Simulation summary

We ran HSE06 on Mg₄Sc₄ZnCu (Cmmm) and found that its lowest optical phonon at the zone centre (negative if imaginary) is 59.24 cm⁻¹. We ran PET-OMat-S (machine-learned potential) on CdAs2 (I4122) (-1.5% uniaxial strain along [110]) (remark: without LO-TO splitting) and found that its highest zone-center phonon is 243 cm⁻¹.